According to DFT-r2SCAN, the (110) surface of EuAg5Cd (space group I-4m2, no. 119) has a r2SCAN H2* dissociation barrier of 0.66 eV, an activation barrier Ea for dissociative adsorption of H2(g) calculated with the r2SCAN functional of 0.55 eV, a r2SCAN final-state (FS) energy of H2 split into neighbouring adsorbates of -0.50 eV, a transition-state energy ETS for dissociative adsorption of H2 (r²SCAN) of 0.55 eV and a r2SCAN energy change on adsorption of H2 without dissociation of -0.11 eV.

According to DFT-r2SCAN, the (110) surface of Ta4SiSb2 (space group I4/mcm, no. 140) (remark: on (110), nearest to Ta) has a r2SCAN H2* dissociation barrier of 0.06 eV, a transition-state energy ETS for dissociative adsorption of H2 (r²SCAN) of -0.20 eV and a r2SCAN final-state (FS) energy of H2 split into neighbouring adsorbates of -0.86 eV.